Calculated properties

tetragonal Sc3Ir2Pt (P4/mmm) by r2SCAN meta-GGA => resistivity times mean free path along worst axis 19.8 ×10⁻¹⁶ Ω m²
orthorhombic V5MnRu6 (Cmmm) by r2SCAN meta-GGA => resistivity times mean free path along worst axis 14.2 ×10⁻¹⁶ Ω m², spin polarisation of current -17 %